PbK₄I₆ (#55), +2% [001] uniaxial strain by HSE06@PBE => theoretical energy band gap 3.76 eV
TiZrPbSrO₆ (#25), +1.5% [001] uniaxial strain by HSE => theoretical energy band gap 3.71 eV
SnTiCa₂O₆ (#38) by r2SCANh => theoretical energy band gap 3.92 eV
ordered InAs₀.₇₅Sb₀.₂₅ (#8), -1% (001) biaxial strain by GGA-PBE => theoretical energy band gap 0.00 eV